1. zinc-blende SiC, Hf incorporated on the C sublattice, neutral, off-site Hf, vacancy–interstitial-like, defect concentration 1×10²⁰ cm⁻³: PBEsol (partly with r2SCAN force constants) + T-matrix and Boltzmann transport (remark: the same calculation in r2SCAN missed its lab check; may not be converged in the phonon mesh; from a small supercell, whose images affect the defect strongly) κ_L at 200 K 135 W/(m K), κ_L at 400 K 98.1 W/(m K), κ_L at 600 K 78.6 W/(m K)